First-principles data

a-SiO2, reaction Si-O + NH3 → Si-NH2 + H-O of one molecule with one Si-O bond, at the bond with the lowest transition state found / rev-vdW-DF2 on r2SCAN+rVV10 geometries (remark: barely checked against measurements; a learned potential made the glass; probably about 0.2 eV too low, to judge by coupled cluster on molecules) / transition-state energy above the molecule's lowest state beside the bond: 0.52 eV
bare Cu(111), reaction C4H9S* → C4H9* + S* at a full inhibitor layer of butanethiol (bound by BuSH → C4H9S* + ½ H2; 6.1 per nm²), 1.48 nm² cell / rev-vdW-DF2//r2SCAN+rVV10 (remark: r2SCAN+rVV10 missed its lab check on layers' densities and losses) / activation barrier: 1.43 eV
clean Ge(001)-2×1, reaction GaCl3(g) → GaCl2* + Cl* (dissociative adsorption; the two halves go to opposite ends of two neighbouring dimers) at whichever two nearby dimer atoms give the lowest path (bare Ge and bare Ge), 2.56 nm² cell / r2SCAN+rVV10 (remark: this method missed its lab check on barriers; a higher saddle may lie on the way; a lower path may exist) / activation barrier relative to the adsorbed state: 0.54 eV / ETS relative to separated reactants: -1.72 eV
amorphous HfO2 with 6.7 OH/nm², reaction C4H4N* + H2O → pyrrole + OH* at a full inhibitor layer of pyrrole (bound by pyrrole + OH* → C4H4N* + H2O; 3.3 per nm²), 1.19 nm² cell / HSE06-D3(BJ)//r2SCAN+rVV10 (remark: r2SCAN+rVV10 missed its lab check on layers' densities and losses; a higher saddle may lie on the way; one patch of a glass that a learned potential made) / activation energy from the adsorbed state: 0.60 eV / ETS relative to the separated reactants: -0.39 eV
clean Mo(110), reaction EtI → I* + C2H5* (EtI = iodoethane), 1.12 nm² cell / RPBE//r2SCAN+rVV10 (remark: r2SCAN+rVV10 missed its lab check on barriers; a lower path may exist) / activation energy from the adsorbed state: 0.12 eV / ETS relative to the separated reactants: -0.43 eV
hydroxylated alpha-Al2O3 (0001) surface with 15.3 bridging OH groups per square nanometre, reaction O-SiMe3* + H2O → O-H* + SiMe3(OH) (inhibitor's displacement; following O-H* + SiMe3(NMe2) → O-SiMe3* + HNMe2; the grafted Si is bonded to one O of the surface), 1.37 nm² cell / ωB97M-V//r2SCAN+rVV10 (remark: not checked against measurements; other bonds change too; the saddle covers only part of the step) / activation barrier relative to the adsorbed state: 2.11 eV / ETS relative to separated reactants: 1.49 eV / reverse barrier from the adsorbed products: 2.10 eV
bare TiN(100), reaction Mo(cht)(CO)3 → C10H7MoO3* + H* (by C-H scission, on the surface's metal atoms; Mo(cht)(CO)3 = tricarbonyl(cycloheptatriene)molybdenum) at a full inhibitor layer of butanethiol (bound by BuSH → C4H9S* + ½ H2; 5.6 per nm²), 1.78 nm² cell / optB88-vdW//r2SCAN+rVV10 (remark: not checked against measurements; from a constrained structure, not a true saddle; its electronic state is in doubt; other bonds change too; the inhibitors move aside, over an unknown barrier; the reference layer relaxed to a lower form) / activation energy from the adsorbed state: 7.19 eV
hydrogen-terminated Si(001)-2×1 surface, in-plane strain +3.0% (positive = tensile), reaction H* + H* → H2(g) (recombinative desorption) at the two atoms of one dimer (Si-H and Si-H), 2.51 nm² cell / HSE06-D3(BJ)//r2SCAN+rVV10 with a ωB97M-V cluster correction (remark: r2SCAN+rVV10 missed its lab check on barriers) / activation energy: 2.84 eV / reverse barrier from the adsorbed products: 0.62 eV
a-GeO2, reaction Ge-O + H2O → Ge-OH + H-O of one molecule with one Ge-O bond, at one 1.76 Å bond picked as typical, with the attacked Ge bonded to 4 O, and the leaving O to 2 Ge at an angle of 126° to the bond / rev-vdW-DF2 on r2SCAN+rVV10 geometries (remark: barely checked against measurements; a learned potential made the glass; other bonds change too; probably about 0.2 eV too low, to judge by coupled cluster on molecules; the highest of 2 saddles; includes the molecule's move from another atom, where it may react more easily) / transition-state energy above the molecule's lowest state beside the bond: 1.44 eV
clean C54-TiSi2(001), reaction EtOH → OEt* + H* (by O-H scission; EtOH = ethanol), 1.57 nm² cell / r2SCAN+rVV10 (remark: this method missed its lab check on barriers; the slab has a lower form) / activation energy from the adsorbed state: 0.54 eV / ETS relative to the separated reactants: -0.70 eV
Si(110) surface with all other surface sites capped by H, reaction GeH3* + H* → GeH2* + H2(g) (elimination from an adsorbed fragment; the group's H leaves with the other site's H) at two bonded surface atoms (Ge-GeH3 and Ge-H), 1.25 nm² cell / RPBE//r2SCAN+rVV10 (remark: not checked against measurements; may be too high, as the path was followed without spin) / activation energy: 1.75 eV
hydroxylated (-111) surface of monoclinic ZrO2, with 4.5 bridging OH groups per nm², reaction butanal → butanal* (bound by its C and its O), 1.33 nm² cell / r2SCAN+rVV10 (remark: this method missed its lab check on barriers; includes a rearrangement of the surface) / activation energy from the adsorbed state: 0.09 eV
(0001)-oriented β-Si3N4 with a mixed surface termination of F (6.0 per nm²) and NH (6.0 per nm²), ligand transfer F* + Si(CH3)4 → CH3* + SiF(CH3)3, which hands CH3 to a top Si atom (originally bonded to 3 N and 1 F), 1.50 nm² cell / ωB97M-V//r2SCAN+rVV10 (remark: r2SCAN+rVV10 missed its lab check on barriers; a lower path may exist) / activation barrier relative to the adsorbed state: 3.44 eV / transition state energy with respect to the separated reactants: 3.03 eV / reverse barrier from the adsorbed products: 3.60 eV / overall barrier including desorption (largest rise from any state to a later one): 3.44 eV
Ru(0001) slab carrying a complete H adlayer in the fcc hollows, reaction BuSH → SH* + C4H9* (BuSH = butanethiol), 1.01 nm² cell / r2SCAN+rVV10 (remark: this method missed its lab check on barriers) / activation energy from the adsorbed state: 1.52 eV / ETS relative to the separated reactants: 0.87 eV
otherwise uncovered Ge0.875Sn0.125(001)-2×1, commensurate with the germanium lattice at −1.9% strain, reaction H* + H* → H2(g) (recombinative desorption) at neighbouring atoms of two dimers in one row (Ge-H and Ge-H), 2.56 nm² cell / HSE06-D3(BJ)//r2SCAN+rVV10 (remark: r2SCAN+rVV10 missed its lab check on barriers; a state with two lone dangling bonds may have a lower, spin-polarized form; one random arrangement of the alloy) / activation energy: 1.41 eV / reverse barrier from the adsorbed products: 0.51 eV
amorphous MoO3 with an OH density of 4.1 nm⁻², as a model of native Mo oxide, reaction C3H9OSi* + H2O → C3H10OSi + OH* at a full inhibitor layer of (dimethylamino)trimethylsilane (bound by SiMe3(NMe2) + H* → SiC3H9* + C2H7N; 2.7 per nm²), 1.46 nm² cell / HSE06-D3(BJ)//r2SCAN+rVV10 (remark: r2SCAN+rVV10 missed its lab check on layers' densities and losses; a higher saddle may lie on the way; one patch of a glass that a learned potential made) / activation energy from the adsorbed state: 0.32 eV / ETS relative to the separated reactants: 0.03 eV
otherwise H-covered 4H-SiC(0001) with bilayer steps, reaction SiHCl(g) → SiHCl* (addition to dangling bonds; the Si atom bridges the two sites) at two neighbouring atoms of a step's edge (bare C and bare C), 2.62 nm² cell / HSE06-D3(BJ)//r2SCAN+rVV10 (remark: r2SCAN+rVV10 missed its lab check on barriers; a spin crossing wasn't calculated) / activation barrier relative to the adsorbed state: 0.04 eV / ETS relative to separated reactants: -3.58 eV / activation energy of the reverse reaction: 0.31 eV
amorphous TiO2 with 4.1 OH/nm², reaction HfCp2Me2 → Hf(C5H5)2Me* + Me* (HfCp2Me2 = bis(cyclopentadienyl)dimethylhafnium), 1.46 nm² cell / optB88-vdW//r2SCAN+rVV10 (remark: r2SCAN+rVV10 missed its lab check on barriers; a lower path may exist; one patch of a glass that a learned potential made) / activation energy from the adsorbed state: 0.65 eV / ETS relative to the separated reactants: -0.60 eV
(01-12) InF3 surface, ligand transfer F* + BCl3 → Cl* + BFCl2, which hands Cl to a top In atom (originally bonded to 6 F; already with 1 Cl in place of as many F), 1.17 nm² cell / r2SCAN+rVV10 (remark: this method missed its lab check on barriers) / activation barrier relative to the adsorbed state: 0.93 eV / transition state energy with respect to the separated reactants: -0.13 eV / reverse barrier from the adsorbed products: 1.94 eV / overall barrier including desorption (largest rise from any state to a later one): 1.48 eV
H:InP(001)-2×2, reaction AsH3(g) + H* → AsH2* + H2(g) (exchange with a surface group; the molecule's H atom bonds to the surface group's H atom, and the rest of the molecule stays on the surface) at a surface P atom, one H on each dimer, 1.39 nm² cell / rev-vdW-DF2//r2SCAN+rVV10 (remark: not checked against measurements) / activation barrier relative to the adsorbed state: 1.29 eV / ETS relative to separated reactants: 0.99 eV / reverse barrier from the adsorbed products: 0.81 eV / overall energy barrier including desorption (largest rise from any state to a later one): 1.29 eV